ZnF2(110), ligand transfer F* + Sn(acac)2 → acac* + SnF(acac), which hands acac to a top Zn atom (originally bonded to 5 F), in-plane supercell area: 1.65 nm2 | RPBE//r2SCAN+rVV10 (remark: not checked against measurements) | E_ads before reaction (negative = bound): -0.04 eV | reaction energy from the separated reactants to the separated products: -0.12 eV
α-cristobalite SiO2(101) with 4.9 single silanols per nm², reaction O-SiH(NMe2)2* + Me2NNH2 → O-SiH(NMe2)(NHNMe2)* + HNMe2 (co-reactant's ligand exchange; following O-H* + SiH(NMe2)3 → O-SiH(NMe2)2* + HNMe2; the grafted Si is bonded to one O of the surface), 1.63 nm² cell | HSE06-D3(BJ)//r2SCAN+rVV10 with a ωB97M-V cluster correction (remark: not checked against measurements) | adsorption energy E_ads of the reactant (negative = exothermic): -1.11 eV | reaction energy from separated reactants to separated products: -0.05 eV | reaction energy from isolated reactants to adsorbed products (before desorption): -0.77 eV | desorption energy of the gaseous byproduct: 0.72 eV
Br-Ge(100) surface (2×1, 1 Br on each dimer atom), etch step (*Ge)2GeBr2 + HBr(g) → (*Ge)GeBr3 + *GeH (HBr breaking the Ge-Ge back bond; once the site has reacted with 1 HBr), lateral cell size: 1.28 nm² | rev-vdW-DF2//r2SCAN+rVV10 (remark: not checked against measurements; includes the strain of a crowded layer) | adsorption energy E_ads before reaction (negative = exothermic): -0.23 eV | energy change on forming the product from the separated reactants: -0.12 eV
amorphous Ta2O5 with 4.7 × 10¹⁴ OH groups/cm², reaction O-AlMe2* + H2O → O-AlMe(OH)* + CH4 (co-reactant's ligand exchange; following O-H* + AlMe3 → O-AlMe2* + CH4; the grafted Al is bonded to one O and one OH of the surface), computational cell spanning 1.27 nm^2 | RPBE//r2SCAN+rVV10 (remark: not checked against measurements; one patch of a glass that a learned potential made) | adsorption energy E_ads of the reactant (negative = exothermic): -0.28 eV | reaction energy from separated reactants to separated products: -1.31 eV | overall reaction energy at the most favourable site found (isolated reactants → isolated products): -1.46 eV | reaction energy from isolated reactants to adsorbed products (before desorption): -1.29 eV | desorption energy of the gaseous byproduct: -0.02 eV
fluorinated α-Al2O3 (0001) surface with an F coverage of 10.2 nm⁻², ligand transfer F* + BCl3 → Cl* + BFCl2, which hands Cl to a top Al atom (originally bonded to 2 O and 2 F; already with 2 Cl in place of as many F), in-plane supercell area: 1.37 nm2 | rev-vdW-DF2//r2SCAN+rVV10 (remark: not checked against measurements; the starting surface has a lower form) | E_ads before reaction (negative = bound): -0.35 eV
clean GaAs(111)B-2×2, reaction Si2H6(g) → SiH3* + SiH3* (dissociative adsorption) at two atoms of one trimer (bare As and bare As), 1.66 nm² cell | RPBE//r2SCAN+rVV10 (remark: not checked against measurements) | E_ads before reaction (negative = bound): 0.36 eV | E(product) − E(separated reactants): 0.54 eV
clean (0001) face of beta-Si3N4, etch step PF3(g) → F (on 1 Si) + PF2 (on 1 N and 1 Si) (PF3 breaking its P-F bond), lateral cell size: 1.50 nm² | rev-vdW-DF2//r2SCAN+rVV10 (remark: not checked against measurements; the adsorbed state is a chemically bound adduct; the path starts from an adduct; the surface is metastable, as it has a lower form) | adsorption energy E_ads before reaction (negative = exothermic): -1.47 eV
clean SrO-terminated (001) surface of tetragonal SrTiO3, etch step CCl4(g) → CCl3 (on 1 Sr) + Cl (on 2 Sr), where the CCl3 is held only through its Cl, with no bond from its C to the surface (CCl4 breaking its C-Cl bond), in-plane supercell area: 1.21 nm2 | RPBE//r2SCAN+rVV10 (remark: not checked against measurements) | E_ads before reaction (negative = bound): 0.03 eV | energy change for the same dissociation on going from isolated reactants to the most stable product identified (whose bonding need not match the equation): 0.63 eV
hydroxylated bixbyite In2O3(111) with 3.4 bridging OH/nm², reaction O-H* + SiH3(NiPr2) → O-SiH3* + HNiPr2 (first ligand exchange), 1.78 nm² simulation cell | rev-vdW-DF2//r2SCAN+rVV10 (remark: not checked against measurements) | E_ads before reaction (negative = bound): -0.70 eV | reaction energy from separated reactants to separated products: 0.00 eV | reaction energy from separated reactants to separated products, best site found: -0.82 eV | reaction energy from separated reactants to adsorbed products, before desorption: -1.09 eV | desorption energy E_des (gaseous product): 1.09 eV
otherwise hydrogen-terminated Si(110) surface, reaction AsH3(g) → AsH2* + H* (dissociative adsorption) at two top atoms that face each other across a trough (bare Si and bare Si), 1.25 nm² simulation cell | r2SCAN+rVV10 (remark: not checked against measurements) | E_ads before reaction (negative = bound): -0.23 eV | E(product) − E(separated reactants): -2.64 eV
hydroxylated β-Ga2O3(010), with 5.8 terminal OH and 5.8 bridging OH per nm², reaction O-GaMe2* + OH → O-GaMe(OH)* + Me (ligand's substitution by a radical; following O-H* + GaMe3 → O-GaMe2* + CH4; the grafted Ga is bonded to one O and one OH of the surface), 1.37 nm² cell | RPBE//r2SCAN+rVV10 (remark: not checked against measurements; an electron probably moves on adsorption; the surface has already gained unpaired spins) | E_ads before reaction (negative = bound): -1.21 eV
otherwise H-passivated diamond(001)-2×1, reaction H2O(g) → OH* + H* (dissociative adsorption) at the two atoms of one dimer (bare C and bare C), 1.01 nm² simulation cell | ωB97M-V//r2SCAN+rVV10 (remark: not checked against measurements) | E_ads before reaction (negative = bound): -0.30 eV | E(product) − E(separated reactants): -3.11 eV
a-AlF3, ligand transfer F* + Sn(acac)2 → acac* + SnF(acac), which hands acac to a top Al atom (originally bonded to 5 F), in-plane supercell area: 1.39 nm2 | rev-vdW-DF2//r2SCAN+rVV10 (remark: not checked against measurements; one site of one small amorphous model) | E_ads before reaction (negative = bound): -2.07 eV | reaction energy from the separated reactants to the separated products: -0.62 eV | reaction energy from the separated reactants to the adsorbed products, before desorption: -1.24 eV | desorption energy of the product molecule: 0.62 eV
hydrogen-terminated InN(0001) surface, reaction GaCl3(g) + H* → GaCl2* + HCl(g) (exchange with a surface group; the molecule's Cl atom bonds to the surface group's H atom, and the rest of the molecule stays on the surface) at a surface In atom, H coverage of 3/4 monolayer, surface supercell of 1.30 nm² | RPBE//r2SCAN+rVV10 (remark: not checked against measurements) | E_ads before reaction (negative = bound): -0.71 eV | reaction energy from separated reactants to separated products: -0.52 eV
zinc-blende ZnS(110) with 2/3 ML molecular H2S and 1/3 ML dissociated H2S (SH + H), ML counted per top Zn, reaction S-H* + WF6 → S-WF5* + HF (first ligand exchange), 1.22 nm² simulation cell | HSE06-D3(BJ)//r2SCAN+rVV10 (remark: not checked against measurements; the reference surface relaxed to a lower form) | E_ads before reaction (negative = bound): -0.34 eV | reaction energy from separated reactants to separated products: -0.16 eV | reaction energy from separated reactants to adsorbed products, before desorption: -0.47 eV | desorption energy E_des (gaseous product): 0.31 eV
ScF3(100) slab at its fivefold-coordinated site, ligand transfer F* + AlCl(CH3)2 → CH3* + AlFCl(CH3), which hands CH3 to a top Sc atom (originally bonded to 5 F; already with 2 CH3 in place of as many F), in-plane supercell area: 1.62 nm2 | HSE06-D3(BJ)//r2SCAN+rVV10 (remark: not checked against measurements) | E_ads before reaction (negative = bound): -2.37 eV